Computed values

| formula | space group | case | method | result |
|---|---|---|---|---|
| Li<sub>3</sub>Tl<sub>2</sub>Br<sub>5</sub> | C2/m | -0.5% biaxial strain parallel to (001) | optB88-vdW | computed minimum direct band gap 3.353 eV |
| TiSiS<sub>4</sub> | I4<sub>1</sub>/amd | - | DFT-r2SCAN | mean atomic volume 19.3 Å^3/atom |